First-principles data

At the r2SCAN+U level, the (010) surface plane of Cs<sub>2</sub>Ni(NO<sub>3</sub>)<sub>4</sub> (No. 2) (top layer O (out of 3 O), then N, 2 O (out of 3 O) and O) shows a filled surface-state level above E<sub>v</sub> of 0.42 eV and a mean in-plane tensile surface stress of 0.0 N/m.
According to r2SCAN+rVV10, the (0001) surface of C (R-3m) (ending in C over C) has a specific surface energy of 0.17 J/m2. Experimentally, C (graphite, P63/mmc) has a surface energy of 0.11 J/m² ((0001) face, basal plane, approximate).
At the r2SCAN with HSE06 band edges level, Ho substituting for Ca (Ho<sub>Ca</sub>) in okayamalite (Ca<sub>2</sub>SiB<sub>2</sub>O<sub>7</sub>) (growth conditions most conducive to defect formation) (remark: further charges may be stable) shows a formation energy (E<sub>F</sub> = E<sub>g</sub>/2) of 0.02 eV.
According to r2SCAN+rVV10 with HSE06 band edges, N substituting for Se (N<sub>Se</sub>) in Si<sub>2</sub>SeS<sub>3</sub> (No. 8) (growth conditions most conducive to defect formation) has a formation energy (E<sub>F</sub> = E<sub>g</sub>/2) of 2.35 eV.